crystal & method & longitudinal speed of sound in a polycrystal [km/s] & transverse speed of sound in a polycrystal [km/s] & elastic Debye temperature [K] \\
\hline
half-Heusler TiCoAs & DFT-PBEsol & 6.609 & 3.699 & 506.8 \\